First-principles data

crystal	symmetry	method	frequency increase Δω of the highest Raman mode on a linear contraction of 1% [1/cm]
In5 Sb3 Sn1 Te1	P1	r2SCAN+rVV10	8.00
Ca1 La3 Si8	P-4m2	DFT (r2SCAN)	17.6
Ga1 Ge1 Mo1	P3<sub>2</sub>12	DFT (r2SCAN)	13.2
Ba1 Ge2 Zn2	I4/mmm	DFT (r2SCAN)	12.2
Ge1 In1 Te3	P-31m	r2SCAN+rVV10	2.85
Dy3Co2Ge4	C2/m	DFT (r2SCAN)	13.2
Ca3 Ge4 Ir4	I-43m	DFT (r2SCAN)	22.1
Ni2 Si2 Tb1	I4/mmm	DFT (r2SCAN)	26.5
Ge2 Sb2 Zr5	Cmcm	r2SCAN+rVV10	12.9
Ag2 Ge1 Sr1 Te4	I222	DFT (r2SCAN)	2.20
Ge1 Pd1 Zr1	Pnma	DFT (r2SCAN)	15.1
MnP-type IrSi	Pnma	DFT (r2SCAN)	32.8
Bi1 Ga1 Ge2	I-42d	r2SCAN+rVV10	13.1